First-principles data

Task: estimate the PBEsol result for ZrO<sub>2</sub>:Sc (Pca2₁, 6.25% cation-site substitution, 1.56% of O sites vacant for charge balance) ((111) film with ε<sub>xx</sub> = ε<sub>yy</sub> = -3% in the film plane, one Zr<sub>30</sub>Sc<sub>2</sub>O<sub>63</sub> SQS supercell, homogeneous reversal, former spacer layers carrying the polarization afterwards and former polar layers acting as spacers) (remark: not checked against measurements).
Answer: energy barrier for polarization reversal 32.7 meV per formula unit, total energy change on polarization reversal with the dopant configuration frozen 20.9 meV per formula unit and half the switched polarization along c 56.6 μC cm⁻²

Q: What does r2SCAN give for Ce-substituted Pca2₁ Hf<sub>0.5</sub>Zr<sub>0.5</sub>O<sub>2</sub>, 6.25% of cation sites ((001) film with ε<sub>xx</sub> = ε<sub>yy</sub> = -2% in the film plane, one Hf<sub>15</sub>Zr<sub>15</sub>Ce<sub>2</sub>O<sub>64</sub> SQS supercell, homogeneous reversal, former spacer layers carrying the polarization afterwards and former polar layers acting as spacers) (remark: not checked against measurements)?
A: The energy barrier for polarization reversal is 52.3 meV per formula unit, the total energy change on polarization reversal with the dopant configuration frozen is -0.5 meV per formula unit and the half the switched polarization along c is 55.8 μC cm⁻².

Task: estimate the PBEsol result for wurtzite GaN with 12.5% B on the cation sublattice (zero external stress, single Ga<sub>42</sub>B<sub>6</sub>N<sub>48</sub> SQS cell, concerted ferroelectric switching via layered hexagonal geometry) (remark: not checked against measurements).
Answer: energy barrier for polarization reversal 405.5 meV per formula unit and total energy change on polarization reversal with the dopant configuration frozen 0.8 meV per formula unit

Task: estimate the PBEsol result for Sr-Ti co-doped wurtzite GaN with 8.33% Sr and 8.33% Ti on the cation sites (σ = 0, Ga<sub>40</sub>Sr<sub>4</sub>Ti<sub>4</sub>N<sub>48</sub> SQS (one configuration), lowest path found for P reversal of 48 f.u., no constraint on the path) (remark: not checked against measurements; may be too low).
Answer: energy barrier for polarization reversal 81.5 meV per formula unit

Q: What does PBEsol give for Hf<sub>0.5</sub>Zr<sub>0.5</sub>O<sub>2</sub>:Lu (Pca2₁, 6.25% cation-site substitution, 1.56% of O sites vacant for charge balance) (0 GPa, one Hf<sub>15</sub>Zr<sub>15</sub>Lu<sub>2</sub>O<sub>63</sub> quasirandom supercell, spatially uniform +P to −P switching, tetragonal pathway) (remark: not checked against measurements)?
A: The energy barrier for polarization reversal is 43.8 meV per formula unit, the total energy change on polarization reversal with the dopant configuration frozen is 10.0 meV per formula unit and the half the switched polarization along c is 50.0 μC cm⁻².

Q: What does r2SCAN give for polar orthorhombic (Pca21) ZrO2 with Gd on 6.25% of the cation sites and compensating vacancies on 1.56% of the O sites ((111) film at +1% biaxial strain, one quasi-random Zr30Gd2O63 cell, uniform polarization reversal with oxygen crossing the cation planes, through Pbcm) (remark: not checked against measurements)?
A: The energy barrier for polarization reversal is 161.6 meV per formula unit, the total energy change on polarization reversal with the dopant configuration frozen is 8.1 meV per formula unit and the half the switched polarization along c is 70.0 μC cm⁻².

Q: What does HSE06 on r2SCAN+rVV10 geometries give for Nb,N-codoped polar orthorhombic HfO<sub>2</sub> (Pca2₁) with Nb on 3.12% of cation sites and N on 1.56% of anion sites (no applied stress, one quasirandom Hf<sub>31</sub>NbO<sub>63</sub>N supercell, single-domain homogeneous reversal, Pbcm-mediated, O crossing from one side of the cation planes to the other) (remark: not checked against measurements)?
A: The energy barrier for polarization reversal is 190.5 meV per formula unit.

Q: What does LDA give for ZrO<sub>2</sub> in the polar orthorhombic Pca2_1 phase (biaxial strain 0% in the (001) film plane, domain-wall-free switching through Pbcm with oxygen anions penetrating the cation planes) (remark: not checked against measurements)?
A: The energy barrier for polarization reversal is 133.0 meV per formula unit and the half the switched polarization along c is 66.1 μC cm⁻².

Task: estimate the r2SCAN result for Ta,N-codoped polar orthorhombic Hf<sub>0.5</sub>Zr<sub>0.5</sub>O<sub>2</sub> (Pca2₁) with Ta on 3.12% of cation sites and N on 1.56% of anion sites (no applied stress, one quasirandom Zr<sub>16</sub>Hf<sub>15</sub>TaO<sub>63</sub>N supercell, single-domain homogeneous reversal, Pbcm-mediated, O crossing from one side of the cation planes to the other) (remark: not checked against measurements).
Answer: energy barrier for polarization reversal 158.8 meV per formula unit, total energy change on polarization reversal with the dopant configuration frozen 4.7 meV per formula unit and half the switched polarization along c 68.5 μC cm⁻²

Q: What does HSE06 on r2SCAN+rVV10 geometries give for polar orthorhombic (Pca21) Hf0.5Zr0.5O2 with Ti on 6.25% of the cation sites (stress-free, one quasi-random Hf15Zr15Ti2O64 cell, uniform polarization reversal with oxygen crossing the cation planes, through Pbcm) (remark: not checked against measurements)?
A: The energy barrier for polarization reversal is 165.8 meV per formula unit.

Q: What does r2SCAN+rVV10 give for wurtzite AlN with 25% Y on the cation sublattice (σ = 0, Al<sub>36</sub>Y<sub>12</sub>N<sub>48</sub> SQS (one configuration), lowest path found for P reversal of 48 f.u., no constraint on the path) (remark: not checked against measurements)?
A: The energy barrier for polarization reversal is 58.4 meV per formula unit.

Task: estimate the PBEsol result for ZrO<sub>2</sub>:Y (Pca2₁, 6.25% cation-site substitution, 1.56% of O sites vacant for charge balance) ((111) film, +1% biaxial strain, Zr<sub>30</sub>Y<sub>2</sub>O<sub>63</sub> SQS cell, homogeneous polarization switching via Pbcm with O crossing the cation planes) (remark: not checked against measurements).
Answer: energy barrier for polarization reversal 142.8 meV per formula unit, total energy change on polarization reversal with the dopant configuration frozen -0.3 meV per formula unit and half the switched polarization along c 67.8 μC cm⁻²